When the reaction Ru(acac)2(CO)2* → Ru(CH3C(O)CC(CH3)O)(acac)(CO)2* + H* on Al-terminated RuAl(100) precovered with 1.9 acac per nm² (1.61 nm² cell, acac: acetylacetonate) is calculated with rev-vdW-DF2 (remark: this method missed its lab check on clean surfaces' barriers; any barrier to entering the layer is left out), the energy of the transition state relative to the gas-phase reactant is -3.22 eV.
We ran rev-vdW-DF2 on the reaction N2O* → NO* + N* on Ir(111) precovered with 3.1 acac per nm² (1.61 nm² cell, acac: acetylacetonate) (remark: this method missed its lab check on clean surfaces' barriers; the layer has a lower arrangement that the search missed; the barrier may be far too high, as the path may not begin at the reactant's lowest pose; the search may have missed a lower arrangement of the layer) and found that its energy of the transition state relative to the gas-phase reactant is 0.09 eV.